Calculated properties

With vdW-DF-cx, we obtain for BiPdSbO6 (#149) a formation energy of -1.1 eV/atom.

With r²SCAN, we obtain for KNaTlBi (#129) a formation energy of -0.4 eV/atom.